DFT (PBEsol) gives tetragonal Pb1 Te3 in P4/nmm an average volume per atom of 32.1 Å³/atom.

hybrid DFT (HSE06) predicts that monoclinic ordered Ta0.6Nb0.4W(110) in P2/m (9.5 Å slab) (remark: doubtful) has an average DOS within approximately ±0.2 eV of the Fermi level of 0.588 states/eV per atom.

WC gives the (101) surface of BeCu2I4 in I-42m (5.3 Å film) a calculated E_g (direct) of 2.702 eV.

DFT (PBEsol) gives Fe substituting for Ir (Fe_Ir) (site 2 of 2) in cubic Al16 Ir7 Ti6 in Fm-3m (1 out of 7) an average DOS within approximately ±0.4 eV of the Fermi level of 0.631 states/eV per atom, a spin polarisation of the electronic states near the Fermi level of -6.24 %, a net spin magnetization integrated over the cell of 0.835 Bohr magnetons and a largest local magnetic moment (spin contribution) of 0.619 Bohr magnetons.

DFT (PBEsol) predicts that Ge substituting for Si (Ge_Si) in tetragonal Ca1 Mn1 Ru1 Si2 in I-4m2 (1 out of 10) has an average DOS within approximately ±0.4 eV of the Fermi level of 0.521 states/eV per atom, a spin polarisation of the electronic states near the Fermi level of -7.56 %, a net spin magnetization integrated over the cell of 11.73 Bohr magnetons and a largest local magnetic moment (spin contribution) of 2.464 Bohr magnetons.

DFT-LDA gives tetragonal Ca1 Cu1 Na2 S4 Y1 in P-42m (remark: doubtful: it includes the strain energy of another functional's geometry) an enthalpy of mixing ΔH_mix from the P-43m end members Na3CaYS4 and Cu3CaYS4 of -31.55 meV/atom.

DFT (r2SCAN) predicts that tetragonal Al1 Mg1 Pt2 in I4/mmm has a ΔH_f of -0.99 eV per atom.

DFT (PBEsol) predicts that the (11-20) surface of TiSe in P-6m2 (6.7 Å film) has an IP of 3.93 eV.